First-principles data

When Mg2AlNb6C3 in Cm is calculated with LDA (remark: doubtful: it includes the strain energy of another functional's geometry), the energy of mixing from MgNb2C and AlNb2C in the R3m structure is -1.084 meV/atom.